Calculated properties

ZrS2I2 [P-1] by HSE06+D3 => calculated E<sub>gap</sub> 2.13 eV
(11-20)-oriented CrMo<sub>2</sub>N<sub>4</sub>Ru surface [P3m1, trigonal], slab thickness = 5.6 Å by DFT-HSE06 => calculated E<sub>gap</sub> 0.00 eV